Calculated properties

crystal & symmetry & system & functional & result \\
\hline
CoAg2Cu & P2/m & +1.6% biaxial strain in the (010) plane & MACE-MPA-0 (machine-learned potential) & E$_{strain}$ 4.549 meV atom⁻¹; mean in-plane stress σ$_∥$ (positive = tensile) 2.979 GPa \\
CuBa$_2$Tl$_2$O$_6$ & I4/mmm, no. 139 & -1.5% [001] uniaxial strain & PET-OMAD-S (machine-learned potential) & E$_{strain}$ 0.997 meV atom⁻¹; uniaxial normal stress (compression negative) -1.365 GPa \\
β-GaS & P6$_3$/mmc, no. 194 & under biaxial strain of -1.5% in the (0001) plane & LDA & E$_{strain}$ 4.573 meV atom⁻¹; mean in-plane stress σ$_∥$ (positive = tensile) -2.418 GPa \\
AlCoMnNb & F$\bar{4}$3m, no. 216 & under biaxial strain of -1% in the (001) plane & LDA & E$_{strain}$ 3.385 meV atom⁻¹; mean in-plane stress σ$_∥$ (positive = tensile) -4.342 GPa \\